Simulation summary

Crystal & Space group & Method & Mean Bader charge (Ba) [e] & Mean Bader charge (Rh) [e] & Mean Bader charge (N) [e] \\
\hline
Ba$_{6}$RhN & C2/m & r2SCAN+rVV10 & 0.62 & -1.88 & -1.84 \\